formula	case	method	remark	result
aniline adsorbed on α-cristobalite SiO2(101) with 4.9 NH2 per nm²	coverage 0.61 per nm², intact	HSE06-D3//r2SCAN+rVV10	not checked against measurements; the surface is metastable, as it has a lower form	E_ads (negative for stable adsorption) -0.78 eV
Si2H6 adsorbed on a silicon-terminated TaSi2(10-12) slab precovered with 15.7 fluorine atoms per nm²	in-plane cell area 1.53 nm²	r2SCAN+rVV10//rev-vdW-DF2	the same calculation in rev-vdW-DF2 missed its lab check on clean surfaces; the surface itself rearranges; the layer rearranges into a lower form than its reference; it may split as it lands; the layer has a lower arrangement that the search missed; the search may have missed a lower arrangement of the layer; may include a further rebuilding of the surface	adsorption energy (negative values indicate binding) -0.50 eV
CF2 adsorbed on the clean Re(0001) surface	undissociated, 0.95 molecules/nm²	r2SCAN+rVV10	this method missed its lab check; at best metastable, as a reacted form is lower in r2SCAN+rVV10	E_ads (negative for stable adsorption) -2.71 eV
BCl3 on the bare InAs(110) surface	undissociated, 0.64 molecules/nm²	r2SCAN+rVV10	this method missed its lab check	E_ads (negative for stable adsorption) -1.10 eV
Si2H6_ad on the Si termination of tetragonal MoSi2(112) already bearing F adatoms at an areal density of 16.9 nm⁻²	in-plane cell area 1.24 nm²	r2SCAN+rVV10//rev-vdW-DF2	the same calculation in rev-vdW-DF2 missed its lab check on clean surfaces; the surface itself rearranges; the layer has a lower arrangement that the search missed; may include a further rebuilding of the surface	adsorption energy (negative values indicate binding) -0.32 eV; ΔE_ads relative to the clean surface (positive = weaker adsorption) 0.06 eV
CO-precovered Mo(321) (7.2 CO per nm²) with adsorbed MoO2Cl2	in-plane cell area 1.11 nm²	RPBE//rev-vdW-DF2	the same calculation in rev-vdW-DF2 missed its lab check on clean surfaces; the layer rearranges into a higher form than its reference, and a lower one may exist; it may split as it lands	adsorption energy (negative values indicate binding) -2.45 eV
N2O adsorbed on fluorinated bixbyite Y2O3(111), with 3.1 bridging F per nm²	coverage 0.52 per nm², intact	r2SCAN+rVV10	not checked against measurements	E_ads (negative for stable adsorption) -0.46 eV
Mo(CO)6 adsorbed on fluorinated anatase TiO2(101), with 5.2 terminal F and 5.2 bridging F per nm²	coverage 0.86 per nm², intact	rev-vdW-DF2//r2SCAN+rVV10	not checked against measurements; the gap nearly closes, so it's sensitive to the cell and method	E_ads (negative for stable adsorption) -0.36 eV
Ni(iPr-amd)2 adsorbed on Al/Ni-terminated NiAl(110) precovered with 1.8 CH3CH(CH2)CH3 per nm²	1.64 nm² cell, iPr-amd: N,N'-diisopropylacetamidinate	RPBE//rev-vdW-DF2	the same calculation in rev-vdW-DF2 missed its lab check on clean surfaces	adsorption energy (negative values indicate binding) 2.46 eV; ΔE_ads relative to the clean surface (positive = weaker adsorption) 1.47 eV
EtSH adsorbed on bare NiO(100)	coverage 0.73 per nm², intact	r2SCAN+rVV10	not checked against measurements; no Hubbard U	E_ads (negative for stable adsorption) -1.01 eV
NH2 on GaAs(110) with every top Ga capped by one OH and every top As capped by one H	undissociated, 0.74 molecules/nm²	HSE06-D3//r2SCAN+rVV10	not checked against measurements; the surface is metastable, as it has a lower form; at best metastable, as a reacted form is lower in r2SCAN+rVV10; a bond of the surface opens	E_ads (negative for stable adsorption) -1.01 eV
SiH2Cl2 adsorbed on Si-terminated C54-TiSi2(111) precovered with 3.9 (Cp) per nm²	in-plane cell area 1.82 nm²	rev-vdW-DF2	this method missed its lab check on clean surfaces; the layer has a lower arrangement that the search missed	adsorption energy (negative values indicate binding) -0.35 eV
HCl adsorbed on a silicon-terminated NiSi2(111) slab precovered with 9.5 chlorine atoms per nm²	in-plane cell area 1.15 nm²	rev-vdW-DF2	this method missed its lab check on clean surfaces; the surface itself rearranges	adsorption energy (negative values indicate binding) -0.19 eV; ΔE_ads relative to the clean surface (positive = weaker adsorption) 0.01 eV
H2 adsorbed on Al-terminated γ-TiAl(110) precovered with 10.2 CH3 per nm²	1.37 nm² cell	rev-vdW-DF2	this method missed its lab check on clean surfaces; the surface itself rearranges; the layer rearranges into a lower form than its reference; the layer has a lower arrangement that the search missed; may include a further rebuilding of the surface	adsorption energy (negative values indicate binding) -0.10 eV; ΔE_ads relative to the clean surface (positive = weaker adsorption) -0.05 eV
Co(CO)3(NO) adsorbed on the Co-precovered (17.6 nm⁻²), Al/Co-terminated (110) surface of CoAl	in-plane cell area 0.91 nm²	optB88-vdW//rev-vdW-DF2	the same calculation in rev-vdW-DF2 missed its lab check on clean surfaces; it may split as it lands	adsorption energy (negative values indicate binding) -3.82 eV
SiCl4 adsorbed on Si-terminated MnP-type RhSi(011) (axes b < a < c) precovered with 3.8 CH2CHCH2 per nm²	in-plane cell area 1.58 nm²	RPBE//rev-vdW-DF2	the same calculation in rev-vdW-DF2 missed its lab check on clean surfaces; the layer rearranges into a lower form than its reference	adsorption energy (negative values indicate binding) 0.20 eV; ΔE_ads relative to the clean surface (positive = weaker adsorption) -0.08 eV
atomic I adsorbed on Ni/Si-terminated NiSi(111) precovered with 1.9 dmap per nm²	1.54 nm² cell, dmap: 1-dimethylamino-2-propoxide	RPBE//rev-vdW-DF2	the same calculation in rev-vdW-DF2 missed its lab check on clean surfaces; the layer has a lower arrangement that the search missed	adsorption energy (negative values indicate binding) -2.94 eV
AlH3(N(CH3)3) adsorbed on Ir(111) precovered with 2.5 Me-amd per nm²	1.61 nm² cell, Me-amd: N,N'-dimethylacetamidinate	optB88-vdW//rev-vdW-DF2	the same calculation in rev-vdW-DF2 missed its lab check on clean surfaces; it may split as it lands	adsorption energy (negative values indicate binding) -3.34 eV
AlH3(N(CH3)3) adsorbed on Al-terminated RuAl(100) precovered with 2.5 Me-amd per nm²	1.61 nm² cell, Me-amd: N,N'-dimethylacetamidinate	optB88-vdW//rev-vdW-DF2	the same calculation in rev-vdW-DF2 missed its lab check on clean surfaces	adsorption energy (negative values indicate binding) -1.67 eV
octafluorocyclobutane adsorbed on bare Ni(111)	coverage 1.20 per nm², intact	rev-vdW-DF2	the same calculation in r2SCAN+rVV10 missed its lab check	E_ads (negative for stable adsorption) -0.28 eV
N2 on Si(111) terminated by one Cl atom per surface Si atom	undissociated, 0.87 molecules/nm²	r2SCAN+rVV10	not checked against measurements	E_ads (negative for stable adsorption) -0.08 eV
Cl_ad on the Si-terminated NbSi2(10-12) slab already carrying 6.5 Br adatoms per nm²	in-plane cell area 1.53 nm²	rev-vdW-DF2	this method missed its lab check on clean surfaces; the surface itself rearranges	adsorption energy (negative values indicate binding) -3.00 eV; ΔE_ads relative to the clean surface (positive = weaker adsorption) 0.73 eV
BHF2/Pt(111)	-	rev-vdW-DF2	this method missed its lab check; some starts fell apart, so it may be short-lived	adsorption energy (negative values indicate binding) -0.10 eV; formation energy referenced to gas-phase HF, BH3 and H2 -3.05 eV
ScCl3 adsorbed on Sc/Si-terminated ScSi(010) (axes c < a < b)	-	rev-vdW-DF2	this method missed its lab check	adsorption energy (negative values indicate binding) -3.99 eV; ΔEf (vs. Sc(s), HCl(g), H2(g)) -8.31 eV